Computed values

regular gallium-oxygen bond near the interface of amorphous Al2O3 on amorphous In3GaZn2O8, 0.4 Å into the amorphous Al2O3 from interface 1, total charge 0, reaction: Ga-O + HF → Ga-F + H-O by RPBE (remark: one path at one site in one model; the end is hardly a minimum; not checked against measurements) → energy of the final state relative to the neutral site alone and HF in the gas 1.14 eV